Simulation summary

anatase cell of 8 TiO2 units with 1 of its oxygen atoms replaced by sulfur, stress-free, space group P1, the ideal anatase cell's axes a ≤ b, single domain at 0 K and fixed strain by r²SCAN+rVV10 with PBEsol's Born charges and ε∞ (remark: this method missed its lab check; functionals give different space groups; the cell is polar, so this may be a frozen ferroelectric's response) => mean static permittivity 52.9, static permittivity along a 43.5, static permittivity along b 82.5, static permittivity along c 32.7
strontium-doped HfO2 in the polar Pca2_1 phase, Sr on 6.25% of cation sites with compensating V_O on 3.12% of O sites, (001) layer biaxially strained by 0%, one Hf30Sr2O62 quasirandom cell, no configurational averaging by LDA (remark: not checked against measurements) => mean static permittivity (at fixed strain) 21.2, static permittivity normal to the film (at fixed strain) 22.1, mean optical permittivity 5.04, static permittivity along the long axis a (at fixed strain) 19.5, static permittivity along b (at fixed strain) 22.1, static permittivity along the polar axis c (at fixed strain) 22.1
tetragonal (P42/nmc) HfO2 with Si on 12.5% of the cation sites, with the dopants filling adjacent cation planes in turn, normal to the polar phase's a axis, stress-free, Hf28Si4O64 cell by HSE06 (remark: the same calculation in r2SCAN+rVV10 missed its lab check; the tetragonal cell is distorted, and is tetragonal only on average) => mean static permittivity (at fixed strain) 29.9, lowest principal static permittivity (at fixed strain) 18.0, middle principal static permittivity (at fixed strain) 34.1, highest principal static permittivity (at fixed strain) 37.6
monoclinic (P21/c) Hf0.5Zr0.5O2 with Ba on 3.12% of the cation sites and compensating vacancies on 1.56% of the O sites, clamped to the polar phase's (001) plane at -2% biaxial strain, in its own lowest orientation, one quasi-random Zr16Hf15BaO63 cell by LDA (remark: not checked against measurements) => mean static permittivity (at fixed strain) 17.9, static permittivity normal to the film (at fixed strain, with its long axis along the film's normal and its twofold axis in the film's plane) 15.5, mean optical permittivity 5.18, lowest principal static permittivity (at fixed strain) 15.2, middle principal static permittivity (at fixed strain) 18.9, highest principal static permittivity (at fixed strain) 19.7
ZrO2:In,Ta (12.5 and 12.5 cat%, respectively) in the monoclinic P21/c phase, fully relaxed Zr24In4Ta4O64 supercell, one special quasi-random structure by PBEsol => mean static permittivity (at fixed strain) 21.2, lowest principal static permittivity (at fixed strain) 17.1, middle principal static permittivity (at fixed strain) 22.4, highest principal static permittivity (at fixed strain) 24.0
charge-compensated Ca-doped tetragonal Hf0.5Zr0.5O2 (P42/nmc) with Ca on 3.12% of cation sites and vacancies on 1.56% of O sites, in-plane cell vectors of the polar phase's (111) plane scaled by -3% biaxial strain, own orientation of lowest energy, one special quasi-random Zr16Hf15CaO63 cell by r²SCAN+rVV10 (remark: this method missed its lab check; the tetragonal cell is distorted, and is tetragonal only on average) => mean static permittivity (at fixed strain) 21.8, static permittivity normal to the film (at fixed strain, with its fourfold axis at about 55° to the film's normal) 18.4, lowest principal static permittivity (at fixed strain) 16.5, middle principal static permittivity (at fixed strain) 20.8, highest principal static permittivity (at fixed strain) 28.0
Si-substituted HfO2 (monoclinic, P21/c) with a Si cation fraction of 6.25%, in-plane cell vectors of the polar phase's (001) plane scaled by -2% biaxial strain, own orientation of lowest energy, one special quasi-random Hf30Si2O64 cell by r²SCAN+rVV10 (remark: not checked against measurements) => mean static permittivity (at fixed strain) 17.8, static permittivity normal to the film (at fixed strain, with its long axis along the film's normal and its twofold axis in the film's plane) 15.2, mean optical permittivity 4.55, lowest principal static permittivity (at fixed strain) 15.2, middle principal static permittivity (at fixed strain) 18.8, highest principal static permittivity (at fixed strain) 19.4
rutile TiO2 with 1 Ba for Ti and 2 Ta for Ti in 8 formula units, lowest arrangement found, stress-free, space group Cm, the ideal rutile cell's axes a ≤ b, single domain at 0 K and fixed strain by PBEsol (remark: the same calculation in r2SCAN+rVV10 missed its lab check; the rutile cell is probably only metastable; the rutile cell is partly reconstructed; undoped rutile TiO2 comes out much too soft) => mean static permittivity 26.0, static permittivity along a 25.1, static permittivity along b 25.1, static permittivity along c 27.9
Mo-doped polar orthorhombic (Pca2_1) HfO2 with Mo on 6.25% of the cation sites and compensating vacancies on 3.12% of the cation sites, fully relaxed Hf29Mo2O64 supercell, one special quasi-random structure by PBEsol => mean static permittivity (at fixed strain) 24.5, static permittivity along the long axis a (at fixed strain) 22.4, static permittivity along b (at fixed strain) 25.3, static permittivity along the polar axis c (at fixed strain) 25.6
ZrO2 (Pca2₁) doped with Si at 3.12% of the cation sublattice, fully relaxed Zr31SiO64 supercell, one special quasi-random structure by PBEsol => mean static permittivity (at fixed strain) 28.0, static permittivity along the long axis a (at fixed strain) 23.1, static permittivity along b (at fixed strain) 31.6, static permittivity along the polar axis c (at fixed strain) 29.2
charge-compensated Gd-doped tetragonal Hf0.5Zr0.5O2 (P42/nmc) with Gd on 6.25% of cation sites and vacancies on 1.56% of O sites, in-plane cell vectors of the polar phase's (111) plane scaled by -2% biaxial strain, own orientation of lowest energy, one special quasi-random Hf15Zr15Gd2O63 cell by PBEsol (remark: the same calculation in r2SCAN+rVV10 missed its lab check; the tetragonal cell is distorted, and is tetragonal only on average) => mean static permittivity (at fixed strain) 29.4, static permittivity normal to the film (at fixed strain, with its fourfold axis at about 55° to the film's normal) 31.6, lowest principal static permittivity (at fixed strain) 21.2, middle principal static permittivity (at fixed strain) 33.2, highest principal static permittivity (at fixed strain) 33.9
monoclinic (P21/c) ZrO2, clamped to the polar phase's (011) plane at +1% biaxial strain, in its own lowest orientation by PBEsol (remark: not checked against measurements) => mean static permittivity (at fixed strain) 22.4, static permittivity normal to the film (at fixed strain, with its long axis in the film's plane and its twofold axis at about 45° to the film's normal) 24.8, mean optical permittivity 5.38, lowest principal static permittivity (at fixed strain) 17.2, middle principal static permittivity (at fixed strain) 24.8, highest principal static permittivity (at fixed strain) 25.1
cation-codoped polar orthorhombic Hf0.5Zr0.5O2 containing La (12.5% of cation sites) and Nb (12.5% of cation sites), fully relaxed Hf12Zr12La4Nb4O64 supercell, one special quasi-random structure by PBEsol (remark: linear only in small fields) => mean static permittivity (at fixed strain) 35.8, static permittivity along the long axis a (at fixed strain) 25.2, static permittivity along b (at fixed strain) 33.5, static permittivity along the polar axis c (at fixed strain) 48.5
Ge-substituted ZrO2 (monoclinic, P21/c) with a Ge cation fraction of 6.25%, in-plane cell vectors of the polar phase's (001) plane scaled by +1% biaxial strain, own orientation of lowest energy, one special quasi-random Zr30Ge2O64 cell by PBEsol (remark: not checked against measurements) => mean static permittivity (at fixed strain) 20.2, static permittivity normal to the film (at fixed strain, with its long axis in the film's plane and its twofold axis in the film's plane) 23.3, mean optical permittivity 5.26, lowest principal static permittivity (at fixed strain) 17.1, middle principal static permittivity (at fixed strain) 20.3, highest principal static permittivity (at fixed strain) 23.3
perovskite-structured LaAlO3, film with -1% equibiaxial strain in the (001) plane, I4/mcm symmetry, axes apc ≤ bpc, monodomain, cell fully clamped, 0 K by PBEsol (remark: not checked against measurements) => mean static permittivity 25.8, static permittivity normal to the film 27.3, static permittivity along a 25.1, static permittivity along b 25.1, static permittivity along c 27.3
Sn-substituted perovskite BaTiO3 (3 Sn on Ti sites per 8 formula units), one quasi-random cell, stress-free, space group Cm, pseudocubic axes a ≤ b ≤ c, single domain at 0 K and fixed strain by PBEsol (remark: the same calculation in r2SCAN+rVV10 missed its lab check; the cell is polar, so this may be a frozen ferroelectric's response) => mean static permittivity 32.5, static permittivity along a 33.1, static permittivity along b 32.1, static permittivity along c 32.1
Hf0.5Zr0.5O2:Gd,Ta (3.12 and 3.12 cat%, respectively) in the monoclinic P21/c phase, fully relaxed Hf15Zr15GdTaO64 supercell, one special quasi-random structure by r²SCAN+rVV10 => mean static permittivity (at fixed strain) 18.8, lowest principal static permittivity (at fixed strain) 15.3, middle principal static permittivity (at fixed strain) 19.7, highest principal static permittivity (at fixed strain) 21.5
75 cat.% Zr-doped tetragonal HfO2 (P42/nmc), dopants filling adjacent cation planes in turn normal to the polar-phase c axis, Zr24Hf8O64 supercell, zero stress by PBEsol (remark: the same calculation in r2SCAN+rVV10 missed its lab check) => mean static permittivity (at fixed strain) 57.0, lowest principal static permittivity (at fixed strain) 19.2, middle principal static permittivity (at fixed strain) 74.4, highest principal static permittivity (at fixed strain) 77.4
scandium-doped ZrO2 in the polar Pca2_1 phase, Sc on 6.25% of cation sites with compensating V_O on 1.56% of O sites, (001) layer biaxially strained by +1%, one Zr30Sc2O63 quasirandom cell, no configurational averaging by PBEsol (remark: not checked against measurements) => mean static permittivity (at fixed strain) 27.3, static permittivity normal to the film (at fixed strain) 28.8, mean optical permittivity 5.45, static permittivity along the long axis a (at fixed strain) 23.1, static permittivity along b (at fixed strain) 29.9, static permittivity along the polar axis c (at fixed strain) 28.8
perovskite CaTiO3, (111) film clamped to the lattice of SrRuO3, space group Pc, pseudocubic axes a ≤ b ≤ c, single domain at 0 K and fixed strain by LDA (remark: the same calculation in r2SCAN+rVV10 missed its lab check; the cell is polar, so this may be a frozen ferroelectric's response; r2SCAN+rVV10 overestimates undoped CaTiO3's permittivity) => mean static permittivity 175, static permittivity normal to the film 175, static permittivity along a 205, static permittivity along b 205, static permittivity along c 116
Ce-doped tetragonal ZrO2 (P42/nmc) with 6.25% of the cation sites substituted, in-plane cell vectors of the polar phase's (001) plane scaled by -1% biaxial strain, own orientation of lowest energy, one special quasi-random Zr30Ce2O64 cell by r2SCAN (remark: the same calculation in r2SCAN+rVV10 missed its lab check) => mean static permittivity (at fixed strain) 49.0, static permittivity normal to the film (at fixed strain, with its fourfold axis in the film's plane) 66.7, lowest principal static permittivity (at fixed strain) 19.2, middle principal static permittivity (at fixed strain) 60.9, highest principal static permittivity (at fixed strain) 66.7
a (110) superlattice of rutile TiO2 and SiO2, 1 and 1 cation planes in turn, stress-free, space group Pmm2, the ideal rutile cell's axes a ≤ b, single domain at 0 K and fixed strain by LDA (remark: the same calculation in r2SCAN+rVV10 missed its lab check; the cell is polar, so this may be a frozen ferroelectric's response; undoped rutile TiO2 comes out much too soft) => mean static permittivity 33.5, static permittivity normal to the layers 24.4, static permittivity along a 29.2, static permittivity along b 29.2, static permittivity along c 42.1
monoclinic P21/c Hf0.5Zr0.5O2, in-plane cell vectors of the polar phase's (011) plane scaled by +1% biaxial strain, own orientation of lowest energy, one special quasi-random Hf16Zr16O64 cell by r²SCAN+rVV10 (remark: not checked against measurements) => mean static permittivity (at fixed strain) 20.2, static permittivity normal to the film (at fixed strain, with its long axis in the film's plane and its twofold axis at about 45° to the film's normal) 22.1, mean optical permittivity 4.80, lowest principal static permittivity (at fixed strain) 15.5, middle principal static permittivity (at fixed strain) 22.1, highest principal static permittivity (at fixed strain) 23.0
TiO2 with a rutile-type crystal structure, (100) film clamped to the lattice of RuO2, space group Pnn2, the ideal rutile cell's axes, single domain at 0 K and fixed strain by r²SCAN+rVV10 with PBEsol's Born charges and ε∞ (remark: this method missed its lab check; the cell is polar, so this may be a frozen ferroelectric's response; undoped rutile TiO2 comes out much too soft) => mean static permittivity 105, static permittivity normal to the film 124, static permittivity along a 124, static permittivity along b 109, static permittivity along c 80.3